At the HSE06 level, monoclinic S1 Se3 Te2 Y4 in C2, monoclinic shows a calculated density of 4.617 g/cm3, a mean nearest-neighbour distance of 2.831 Å, a lattice constant a of 6.988 Å, a lattice constant b of 13.46 Å, a c of 6.987 Å and a lattice parameter β (conventional cell) of 105.7 °.
At the r2SCAN level, orthorhombic Ag4 Au2 Cu1 in Immm, orthorhombic shows a calculated density of 12.71 g/cm3, a mean nearest-neighbour distance of 2.774 Å, a lattice constant a of 2.885 Å, a lattice constant b of 4.017 Å, a c of 20.04 Å and a mean Ag–neighbor distance (12 nearest neighbors) of 2.867 Å.
According to r2SCAN, orthorhombic Ag3 La2 Mg3 Y1 in Amm2, orthorhombic has a calculated density of 5.563 g/cm3, a mean nearest-neighbour distance of 2.980 Å, a lattice constant a of 4.316 Å, a lattice constant b of 13.61 Å, a c of 7.755 Å and a mean La–neighbor distance (11 nearest neighbors) of 3.404 Å.
According to HSE06, monoclinic Ba2 Hf1 O14 Sn4 Zr1 in C2, monoclinic has a calculated density of 5.774 g/cm3, a mean nearest-neighbour distance of 2.005 Å, a lattice constant a of 11.91 Å, a lattice constant b of 9.139 Å, a c of 7.599 Å and a lattice parameter β (conventional cell) of 120.2 °.
According to r2SCAN, rhombohedral Cu2 Hf4 Ti3 Zr3 in R-3m, rhombohedral has a calculated density of 8.882 g/cm3, a mean nearest-neighbour distance of 2.731 Å, a lattice constant a of 5.747 Å, a c of 24.67 Å and a mean Cu–neighbor distance (6 nearest neighbors) of 2.643 Å.
According to r2SCAN, orthorhombic Ir5 Nb3 in Amm2, orthorhombic has a calculated density of 16.75 g/cm3, a mean nearest-neighbour distance of 2.727 Å, a lattice constant a of 4.524 Å, a lattice constant b of 5.603 Å, a c of 9.697 Å and a mean Nb–neighbor distance (12 nearest neighbors) of 2.798 Å.
At the r2SCAN level, SrRhO4 in C2/c shows a calculated density of 4.720 g/cm3, a mean nearest-neighbour distance of 1.974 Å, a lattice constant a of 5.554 Å, a lattice constant b of 13.05 Å, a c of 4.946 Å and a lattice parameter β (conventional cell) of 92.45 °.
At the r2SCAN level, monoclinic Pb1 Se12 Sr3 Zr4 in Pm, monoclinic shows a calculated density of 5.601 g/cm3, a mean nearest-neighbour distance of 2.740 Å, a lattice constant a of 9.124 Å, a lattice constant b of 3.982 Å, a c of 14.55 Å and a lattice parameter β (conventional cell) of 90.19 °.
According to r2SCAN+rVV10, orthorhombic Ca1 Mo1 O5 Pb1 in Imm2, orthorhombic has a calculated density of 5.069 g/cm3, a mean nearest-neighbour distance of 1.962 Å, a mean Pb–neighbor distance (4 nearest neighbors) of 2.351 Å and a mean Ca–neighbor distance (4 nearest neighbors) of 2.304 Å.
At the r2SCAN level, monoclinic Bi1 Hg2 I3 Zn1 in Pm, monoclinic shows a calculated density of 6.133 g/cm3, a mean nearest-neighbour distance of 2.759 Å, a lattice constant a of 7.608 Å, a lattice constant b of 4.899 Å, a c of 7.690 Å and a lattice parameter β (conventional cell) of 93.79 °.
At the PBEsol level, Sc4Zr3TiCo8 in Pm-3m shows a calculated density of 6.903 g/cm3, a mean nearest-neighbour distance of 2.636 Å, a lattice constant a of 6.162 Å, a mean Ti–neighbor distance (8 nearest neighbors) of 2.604 Å and a mean Zr–neighbor distance (8 nearest neighbors) of 2.690 Å.
At the HSE06 level, Na5AuBr3Cl in Cm shows a calculated density of 3.713 g/cm3, a mean nearest-neighbour distance of 2.921 Å, a lattice constant a of 13.98 Å, a lattice constant b of 4.169 Å, a c of 10.37 Å and a lattice parameter β (conventional cell) of 119.7 °.
At the r2SCAN+D3(BJ) level, monoclinic Br4 Cl4 Hf1 Zr1 in P2, monoclinic shows a calculated density of 4.029 g/cm3, a mean nearest-neighbour distance of 2.472 Å, a lattice constant a of 6.194 Å, a c of 6.310 Å, a lattice parameter β (conventional cell) of 103.7 ° and a mean Hf–neighbor distance (6 nearest neighbors) of 2.518 Å.
According to r2SCAN, monoclinic Al7 Co1 Ni4 Pt2 in Pm, monoclinic has a calculated density of 8.294 g/cm3, a mean nearest-neighbour distance of 2.491 Å, a lattice constant a of 6.506 Å, a lattice constant b of 2.961 Å, a c of 9.156 Å and a lattice parameter β (conventional cell) of 97.82 °.
According to r2SCAN, orthorhombic Ge1 Si1 Sn6 Sr8 in Fmm2, orthorhombic has a calculated density of 4.720 g/cm3, a mean nearest-neighbour distance of 3.129 Å, a lattice constant a of 8.882 Å, a lattice constant b of 10.06 Å, a c of 23.85 Å and a mean Si–neighbor distance (2 nearest neighbors) of 2.767 Å.
At the r2SCAN+D3(BJ) level, monoclinic S4 Te2 Ti2 V1 in C2/m, monoclinic shows a calculated density of 4.540 g/cm3, a mean nearest-neighbour distance of 2.434 Å, a lattice constant a of 19.03 Å, a lattice constant b of 3.481 Å, a c of 5.864 Å and a lattice parameter β (conventional cell) of 93.56 °.